{"formula": "the Σ29 (520)[001] symmetric tilt grain boundary in fcc Ir", "xc": "DFT (r2SCAN)", "radius of the largest interstitial hole, to the nearest nucleus [Å]": 2.22}
{"formula": "one extra Li atom in porous carbon-doped silicon oxide (SiCOH) with two methyl groups for each three Si", "case": "in the 0 charge state, mean over the most stable site of each cell", "xc": "DFT (r2SCAN)", "remark": "this method missed its lab check; the glass is a bond-switching model", "distance from Li to its nearest atom [Å]": 2.05}
{"formula": "amorphous InGaZnO4 of low density (5.24 g/cm³)", "case": "O atom (bonded to 2 In, 1 Ga and 1 Zn; 2.92 Å from the defect) at an O vacancy holding two H (charge 0; as two H on metals; the missing O was bonded to 2 Ga and 1 Zn; nearest metals Ga at 1.9 Å, Zn at 2.1 Å, Ga at 2.2 Å, In at 3.4 Å and Ga at 3.7 Å)", "xc": "LAK on r²SCAN geometries", "remark": "such values missed their lab check; a learned potential made the glass", "quadrupole coupling C_Q of ¹⁷O [MHz]": 2.33}
{"formula": "a-Al₂O₃ with an OH site density of 7.2 sites/nm²", "case": "MoCl5 adsorbed on a full inhibitor layer of bis(dimethylamino)dimethylsilane (bound by SiMe2(NMe2)2 + H* → SiC4H12N* + C2H7N; 1.8 per nm²), less one molecule per cell,, lateral cell area: 1.11 nm²", "xc": "r²SCAN+rVV10", "remark": "not checked against measurements; one patch of a glass that a learned potential made; the slab has a lower form", "molecular adsorption energy (negative if bound) [eV]": -1.70}
{"formula": "zinc-blende aluminum arsenide", "sg": "F4̄3m, no. 216", "case": "Ni replacing Al, at the chemical-potential limit giving the lowest formation energy, Δμ(Ni) = -0.36 eV, Δμ(Al) = -1.02 eV (elemental references)", "xc": "r²SCAN with HSE06 band edges", "remark": "not checked against measurements", "formation energy with Fermi level at valence band top (charge +1) [eV]": 1.70, "formation energy with Fermi level at valence band top (charge 0) [eV]": 1.69, "formation energy with Fermi level at valence band top (charge -1) [eV]": 2.56, "formation energy with Fermi level at valence band top (charge -2) [eV]": 4.59, "formation energy with Fermi level in mid gap [eV]": 1.51}
{"formula": "GaN (wurtzite), Gd content 8.33% of cation sites", "case": "(0001) thin film, +2% epitaxial strain, one Ga₄₄Gd₄N₄₈ SQS supercell, lowest unconstrained path found for ferroelectric switching of 48 f.u.", "xc": "DFT (r2SCAN)", "remark": "not checked against measurements", "switching barrier [meV per formula unit]": 86.3}
{"formula": "bare m-HfO₂(001) surface", "case": "ordered monolayer of the carboxylic acid C12H24O2 (R-COOH → RCOO* + H*, R = undecyl, H* on a surface anion)", "xc": "optB88-vdW on rev-vdW-DF2 geometries", "remark": "not checked against measurements; a small difference, which magnifies errors; at one density or more, includes a rearrangement of the surface", "reaction energy per added molecule (on going from 2.53 to 3.79 per nm², negative if favourable) [eV]": -3.6}
{"formula": "gas-phase electron-impact dissociative ionization e + Si₂H₃ → SiH₂Si⁺ + H + 2e", "case": "parent molecule: disilenyl radical", "xc": "r²SCAN-D4//ωB97X-D3(BJ)", "remark": "not checked against measurements", "thermochemical threshold energy at 0 K [eV]": 10.70}
{"formula": "single Cu adatom on the Zr(0001) surface", "xc": "DFT-PBEsol", "remark": "the same calculation in r2SCAN+rVV10 missed its lab check on metal adatoms", "adsorption energy from the free atom (negative if bound) [eV]": -3.830}
{"formula": "wurtzite cadmium selenide", "case": "Ge replacing Se", "xc": "hybrid DFT (HSE06)", "remark": "spin-orbit coupling matters here, and is left out", "transition level above valence band (+4/+2) [eV]": 0.32, "transition level below conduction band (+4/+2) [eV]": 1.26, "transition level above valence band (+2/0) [eV]": 0.88, "transition level below conduction band (+2/0) [eV]": 0.71, "transition level above valence band (0/-1) [eV]": 1.26, "transition level below conduction band (0/-1) [eV]": 0.32}
{"formula": "reaction AlH3* + CuI* → AlH3I* + Cu* on Cu(111)", "xc": "harmonic transition-state theory on RPBE//rev-vdW-DF2", "remark": "a bond is so stretched that an adsorbate may be little more than its pieces; close to its periodic image, so may depend on the cell's size; the barrier may be too low, as DFT didn't follow the whole path; no saddle was found on the path", "log10 of the backward rate constant in s⁻¹ (300 °C, per site at unit coverages)": 11.0}
{"formula": "an extra W atom in amorphous TiN", "case": "relaxed from the largest voids, mean over sites", "xc": "DFT (r2SCAN)", "remark": "this method missed its lab check; a learned potential made the glass; the glass settled further at some sites; single hops understate the barrier to diffusion", "barrier of the easiest single hop [eV]": 2.21, "solution energy at the easiest hop's saddle (against bulk W) [eV]": 3.77}
{"formula": "Au-for-Ta substitution in amorphous Ta₃₆Si₁₄N₅₀", "case": "arithmetic mean over sites", "xc": "RPBE on r²SCAN geometries", "remark": "not checked against measurements; a learned potential made the glass; the glass settled further at some sites; some hops differ from the host atom's; only 1 site gave a value; sites were chosen for an easy hop of the host's atom", "binding energy to a neighbouring Ta vacancy (positive if they attract) [eV]": -0.06, "activation energy of the vacancy hop relative to Ta's own (barrier difference less binding) [eV]": -0.53}
{"formula": "a-InGaZnO (In:Ga:Zn = 3:1:2)", "case": "O atom (bonded to 3 In; 3.31 Å from the defect) at interstitial H (charge -1; as a hydroxyl; nearest metals Ga at 2.5 Å, In at 2.8 Å, Zn at 2.8 Å, Zn at 3.2 Å and Ga at 3.3 Å)", "xc": "DFT (r2SCAN)", "remark": "such values missed their lab check; a learned potential made the glass; it may ionize in a larger cell; metals trap two of the electrons, and in HSE06 such forms are almost never as stable as charge +1", "quadrupole coupling C_Q of ¹⁷O [MHz]": 4.29, "field-gradient asymmetry η": 0.35}
{"formula": "3C-silicon carbide", "case": "Ptᵢ diffusion, path: the lowest for long-range travel, charge 0", "xc": "DFT (r2SCAN)", "remark": "not checked against measurements", "lowest principal value of the saddle's elastic dipole less the ground state's orientation average (positive if it expands the crystal) [eV]": -12.4, "middle principal value of the saddle's elastic dipole less the ground state's orientation average (positive if it expands the crystal) [eV]": -6.2, "highest principal value of the saddle's elastic dipole less the ground state's orientation average (positive if it expands the crystal) [eV]": 21.8}
{"formula": "otherwise H-covered Si(001)-(2×1) with an in-plane strain of +3.0%", "case": "reaction Cl* + H* → HCl(g) (recombinative desorption) at the two atoms of one dimer (Si-Cl and Si-H), 2.51 nm² slab cell", "xc": "HSE06-D3(BJ)//r²SCAN+rVV10 with a CCSD(T) cluster correction", "remark": "not checked against measurements", "reaction energy (to the separated products) [eV]": 2.89, "reaction energy (to the adsorbed products, before desorption) [eV]": 2.73, "desorption energy of the gaseous product [eV]": 0.16}
{"formula": "ZnEt2 adsorbed on α-cristobalite SiO2(101) with 2.4 OSiMe3 and 2.4 OH per nm²", "case": "coverage 0.61 per nm², intact", "xc": "rev-vdW-DF2//r²SCAN+rVV10", "remark": "not checked against measurements; distant slab atoms move, so it may depend on the cell's size; one of several forms of this termination", "adsorption energy (negative if bound) [eV]": -0.70}
{"formula": "third intermediate in the aqueous cleavage of the Ge-Ge bond of GeHF2-GeH3 (a cluster model of germanium) by F⁻", "case": "3 further explicit waters, etchant at 1 mol/L, associative path; at this point: with the bond broken and a new group on the center", "xc": "B3LYP-D4/C-PCM", "Ge-Ge distance (bond to the leaving group) [Å]": 4.439, "Ge-O distance (new bond) [Å]": 2.008, "angle between the new bond and the bond to the leaving group [degrees]": 43}
{"formula": "gas-phase electron-impact dissociative ionization NbOCl + e⁻ → O⁺ + NbCl + 2e⁻", "xc": "B2GP-PLYP-D3(BJ)//ωB97X-D3(BJ)", "remark": "not checked against measurements", "thermochemical threshold energy at 0 K [eV]": 21.37}
{"formula": "one Al interstitial in carbon-doped oxide (SiCOH) with one in four bridges being CH₂", "case": "net charge 0, mean of the cells", "xc": "DFT (r2SCAN)", "remark": "the glass is a bond-switching model", "Bader charge of Al (at the transition state of migration) [e]": 1.02, "net spin moment (at the transition state of migration) [μB]": 1, "distance from Al to its nearest atom (at the transition state of migration) [Å]": 1.66, "strain energy of the glass (at the transition state of migration) [eV]": 3.61}
{"formula": "RhAl (CsCl prototype), Σ3 (111)[11̄0] symmetric tilt grain boundary, Ti on Rh site", "case": "one solute per 0.61 nm² of boundary area", "xc": "RPBE", "remark": "not checked against measurements; the fracture surfaces are metastable", "Rice-Wang change in the work of separation per solute atom (negative if embrittling) (solute left where the cleavage finds it) [eV]": -0.44}
{"formula": "the gas-phase dissociative electron attachment e⁻ + Mo(CO)6 → Mo(CO)5⁻ + CO", "xc": "ωB97M-V//ωB97X-D3(BJ)", "remark": "not checked against measurements", "thermochemical threshold energy at 0 K [eV]": -0.20}
{"formula": "*TaCl₅ + *AlI₂ → *TaCl₄ + *AlClI₂ on Al-terminated Al₃Ta(110)", "xc": "optB88-vdW//rev-vdW-DF2", "remark": "this method puts whole depositions too far uphill; the program warned about an electronic state", "reaction energy (each species adsorbed separately) [eV]": -1.34}
{"formula": "a-InGaZnO (In:Ga:Zn = 1:3:2)", "case": "Ga atom (with a share of the trapped electrons; neighbours O at 1.85, 1.89 and 1.92 Å; nearest metal Ga at 2.51 Å; 1.54 Å from the defect) at an O vacancy (charge 0; the missing O was bonded to 1 In and 2 Ga; nearest metals Ga at 1.5 Å, Ga at 1.6 Å, In at 2.7 Å, Zn at 3.3 Å and In at 3.5 Å)", "xc": "DFT (r2SCAN)", "remark": "such values missed their lab check; a learned potential made the glass", "quadrupole coupling C_Q of ⁷¹Ga [MHz]": 23.0, "field-gradient asymmetry η": 0.76}